Simulation summary

Formula  Method  r(Nb-N), leaving ligand, reactant geometry [Å]  Total Wiberg-Mayer bond order to the leaving ligand  Relaxed force constant of the cleaved bond, before cleavage [N/m]  sum of Bader atomic charges over the leaving ligand in the reactant [e]  Electronic dissociation energy to frozen fragments [kJ/mol]
gas-phase reaction NbCl4(NHMe) → NbCl4 + NHMe  PBE0-D3(BJ)  1.928  1.19  358  -0.32  359
gas-phase reaction NbO(NH2)3 → NbO(NH2)2 + NH2  PBE0-D3(BJ)  1.987  0.98  335  -0.54  427